First-principles data

(101)-oriented alpha-cristobalite SiO2 with 4.9 Q3 Si-OH surface sites per nm², band of the rock of CH3 bonded to N (mixed with the bend of OH bonded to Si; umbrella of CH3 bonded to Si; the highest in wavenumber of 4 such; one mode per cell) at the reacting site after the step O-H* + SiMe2(NMe2)2 → O-SiMe2(NMe2)* + HNMe2, 1.6 nm² cell by DFT (PBEsol) (remark: not checked against measurements; the product may have lower forms; rough, from few k-points) => IIR per cell (in-plane, x + y) 56 km/mol
Si(100)-(2×1)-H phase with all dimers doubly occupied as H–Si–Si–H, band of the bend of SiH bonded to three Si (2 modes per cell) at the reacting site after the step Si-H* + HfCp(NMe2)3 → Si-Hf(C5H5)(NMe2)2* + HNMe2, 1.2 nm² cell by rev-vdW-DF2 (remark: not checked against measurements; the product may have lower forms) => IR intensity per cell with the field normal to the surface 0.3 km/mol